Task: estimate the GGA-PBE result for CoIrTi2CuAl5 [#6] (remark: doubtful: it includes the strain energy of another functional's geometry).
Answer: formation energy per atom -0.46 eV per atom

Q: What does r²SCAN give for In6P2As3Sb [#156]?
A: The formation energy per atom is -0.12 eV per atom.